Simulation summary

HSE06 predicts that the (110) surface plane of Mg3BN3 (P4/mmm, no. 123) (4.4 Å thick layer) has a surface energy of 0.77 J/m2.

PBEsol gives the (100) surface plane of DyCo2Ge2 (I4/mmm, no. 139) (3.9 Å thick layer) a surface energy of 1.78 J/m2.

r2SCAN gives the (10-10) surface plane of BaCu2Al (R-3m, no. 166) (7.4 Å thick layer) a surface energy of 1.07 J/m2.

r2SCAN gives the (100) surface plane of Mn4CuO8 (C2/m, no. 12) (3.8 Å thick layer) (remark: doubtful: it includes the strain energy of another functional's geometry) a surface energy of 1.20 J/m2.

AM05 predicts that the (100) surface plane of LaFeGe3 (I4mm, no. 107) (4.3 Å thick layer) (remark: doubtful: it includes the strain energy of another functional's geometry) has a surface energy of 1.22 J/m2.

PET-MAD-S 1.6 (machine-learned potential) gives the (110) surface plane of half-Heusler TaIrGe (12.6 Å thick layer) a surface energy of 2.38 J/m2.

HSE06 gives the (101) surface of Ba4CaF10 (I4/m) (10.2 Å film) a surface energy of 0.50 J/m2.

r2SCAN+rVV10 predicts that the (110) surface of V2CoPd (P4/mmm) (7.4 Å film) has a surface energy of 2.78 J/m2.